Within r2SCANh, triclinic GdMn8O48Se8Sr7 (space group P1, no. 1) is found to have a r2SCANh band gap of 1.56 eV.
an orthorhombic ErLuNi(001) slab (space group Pnma, no. 62) (without spin polarization) was studied in r2SCAN meta-GGA, where its E_vac − E_F equals 2.8 eV.
Within r2SCAN+rVV10, Sm5TlSi2 (space group I4/mcm) is found to have a heat of formation of -0.7 eV/atom.
rhombohedral Li6N14Ta7 (space group R-3, no. 148) was studied in r2SCAN meta-GGA, where its volume per atom equals 11 Å3/atom.
orthorhombic Ga2S3 (space group C222, no. 21) was studied in r2SCAN meta-GGA, where its density ρ equals 3.67 g/cc and its atomisation energy per atom equals 3.68 eV/atom. Experimentally, Ga2S3 (Cc) has a cohesive energy of 3.92 eV per atom (heats of formation). Experimentally, Ga2S3 (hexagonal) has a density of 3.7 g/cm³.
Within r2SCAN+rVV10, rhombohedral CO3Tl (space group R-3, no. 148) is found to have a heat of formation of -1.2 eV/atom.
Within r2SCAN meta-GGA, tetragonal Ni5SiTe2 (space group I4/mmm, no. 139) is found to have a magnetization M of 0.0 μB/atom.
orthorhombic Se5SnSr2 (space group P2_12_12, no. 18) was studied in r2SCAN+rVV10, where its magnetization M equals 0.0 μB/atom.
Cr2O2(TeO3) (space group P-1) was studied in HSE06 hybrid DFT, where its calculated min. direct gap equals 3.10 eV and its calculated band-gap energy (incl. SOC) equals 2.95 eV.
Within r2SCAN meta-GGA, orthorhombic CsF2Rb (space group Pnma, no. 62) is found to have a calculated band-gap energy of 6.1 eV.
PbZn11S12 (space group C2) was studied in r2SCAN+rVV10, where its modulus of elasticity in shear equals 29 GPa and its E equals 77 GPa.
orthorhombic CaCoRuSi2 (space group Cmme, no. 67) was studied in r2SCAN meta-GGA, where its density ρ equals 5.35 g/cc, its energy relative to competing phases equals 17 meV/atom, its atomisation energy per atom equals 5.14 eV/atom and its density of states at the Fermi level equals 0.54 per eV per atom.